{"formula": "chlorine substituted for titanium at the (113) twin boundary in C54-structured TiSi2", "case": "A = 0.72 nm² per solute, unit cell set with c > b > a", "xc": "GGA-PBEsol", "remark": "not checked against measurements; the solute relaxes over 1 Å off that site", "segregation energy from a substitutional site in bulk TiSi2 (negative if bound) (most stable site) [eV]": -2.83}